| Compound | Symmetry | System | Theory | Remark | Result | lab value |
|---|---|---|---|---|---|---|
| PtSe2 | Pa-3 | - | PBEsol | - | volumetric mass density 10.14 g cm⁻³; mean nearest-neighbor separation 2.531 Å; a 6.138 Å; mean Pt–neighbor distance (6 nearest neighbors) 2.531 Å | PtSe2 (P-3m1): density 9.53 g/cm³ |
| PtSnHfS6 | - | Al(Pt) in a sheet, 1 in 4 | r2SCAN | - | a 6.208 Å; thickness excluding van der Waals radii 2.894 Å; doped-site bond distance d_avg, averaged over the 6 nearest neighbours 2.441 Å; change in the in-plane area per atom -0.787 % | - |
| orthorhombic BiPTe | Pnma | - | BEEF-vdW | doubtful: it includes the strain energy of another functional's geometry | ΔE_f 0.11 eV atom⁻¹ | - |
| rhombohedral AuTa14S2 | R-3 | Te(S), 1 in 4 | r2SCAN | - | energy of substitution 3.45 eV | - |
| hexagonal Sn2InLa6 | P-62m | - | SG4 | doubtful: it includes the strain energy of another functional's geometry | ΔE_f -0.54 eV atom⁻¹ | - |
| tetragonal HfBa2S2Se2 (1 0 0) | I4/mmm | 12.3 Å film | N12-SX | - | theoretical min. direct gap 1.805 eV | - |
| Sc4PtNi3 | R-3m | (11-20) surface, 6.7 Å film | HSE06 | doubtful: it includes the strain energy of another functional's geometry | E_surf 1.38 J m-2 | - |
| monoclinic BaO6Br2 (1 1 0) | C2/c | 12.3 Å film | optPBE-vdW | - | ionization potential 6.89 eV | - |
| monoclinic Bi2Sb4STe8 | Cm | 2D slab, 1 layer | LDA | - | electron affinity 4.70 eV | - |
| hexagonal PdNbGe | P-62m | Pd(Ge)⁰ (next to 3 Nb and 6 Pd), 27-atom cell, from the pure elements | PBEsol | - | defect formation enthalpy ΔH_f 1.15 eV | - |
| trigonal Zn2AgAu2Ca | P-3m1 | - | PBEsol | - | second-order elastic constant C33 67.99 GPa; second-order elastic constant C44 28.77 GPa; Poisson's ratio from the Hill-averaged bulk and shear moduli 0.329; polycrystalline longitudinal sound velocity 3.370 km/s; S-wave velocity of the polycrystalline material 1.700 km/s; Θ_D (elastic) 214.7 K | - |
| orthorhombic Sn3ZnRh4Sr2 | C222 | Al(Sn) (5-fold site), 1 in 9 | HSE06 | - | density of states within about 0.4 eV of the Fermi energy 0.338 states/eV per atom | - |
| rhombohedral AlGa2Ca4 | R-3m | - | PBEsol+D3(BJ) | - | density of states within about 0.2 eV of the Fermi energy 0.575 states/eV per atom | - |
| monoclinic Sc2CdMg3Li2Te8 | C2 | - | PBEsol | - | theoretical energy gap 1.89 eV | - |
| monoclinic TiHf3S8 | P2 | Sn(Hf) (site 2 of 3), 1 in 6 | MS0 | - | theoretical maximum gap around the Fermi energy 0.648 eV; theoretical E_LUMO − E_HOMO 0.648 eV | - |
| CaMgLaAg | P4mm | - | r²SCAN+SOC | - | theoretical energy gap 0.00 eV | - |